compound; symmetry; method; result
Li6S2Se; I4/mmm; GGA-PBEsol; static dielectric constant ε_0 7.7
zinc lanthanum sulfide Zn2LaS3; P-3m1; r2SCAN+SOC; volume 19.3 Å³/atom